crystal; method; remark; result
monoclinic SrNb2O6 (101)/tetragonal CuInSe2 (101) junction; r2SCAN+rVV10; -; "separation work 0.726 J m-2; shortest film–substrate distance 2.17 Å; interface dipole Δ -0.901 eV"
cubic K2Se (110)/cubic Si (110) junction; r2SCAN+rVV10; -; "separation work 0.801 J m-2; shortest film–substrate distance 2.34 Å; interface dipole Δ -2.87 eV"
rhombohedral NaInS2 (10-14)/tetragonal BaTiO3 (100) junction; r2SCAN+rVV10; -; "separation work 1.27 J m-2; shortest film–substrate distance 2.46 Å; interface dipole Δ -0.639 eV"
rhombohedral GeSb2Te4 (0001)/zinc-blende ZnTe (111)B junction; r2SCAN+rVV10; -; "separation work 0.384 J m-2; shortest film–substrate distance 2.69 Å; interface dipole Δ -1.28 eV"
cubic ScAl3 (110)/rhombohedral BaSiF6 (11-20) junction; r2SCAN+rVV10; this method failed a lab check: work of separation; separation work 0.415 J m-2
cubic TaN (100)/bcc W (100) junction, lattice match 4; r2SCAN+rVV10; -; "separation work 3.94 J m-2; shortest film–substrate distance 2.18 Å; CPD -1.47 eV"
cubic SiGe (110)/cubic Tl2PtCl6 (110) junction; r2SCAN+rVV10; -; "separation work 1.07 J m-2; shortest film–substrate distance 2.11 Å; interface dipole Δ -0.337 eV"
cubic CoSi2 (111)/cubic ScPt (110) junction; r2SCAN+rVV10; -; "separation work 3.19 J m-2; shortest film–substrate distance 2.37 Å; CPD 1.54 eV"